Computed values

hybrid DFT (HSE06) run on monoclinic Ga2O3, H in an interstitial position complexed with Ti at the Ga position, on the Ga site with 6 O neighbours at a mean 2.00 Å, net spin 0 μB at charge +2 and 1 μB at charge +1, in a metastable form at charge +1 (remark: the pair isn't bound at some charges; the host also self-traps holes; such energies were too low in their lab check) finished: vertical luminescence energy for valence-band hole capture, initial defect charge +1 = 2.12 eV
HISS run on corundum (Al2O3), Mo in an interstitial position, net spin 1 μB at charge -1 and 0 μB at charge -2 (remark: one charge is never the lowest (negative U); such values missed their lab check) finished: vertical transition energy for radiative electron capture, initial charge state -1 = 0.81 eV, vertical photoionization energy for electron emission from charge state -2 = 3.05 eV, vertical luminescence energy for valence-band hole capture, initial defect charge -2 = 6.40 eV, vertical hole photoionization energy of the defect in charge state -1 = 8.63 eV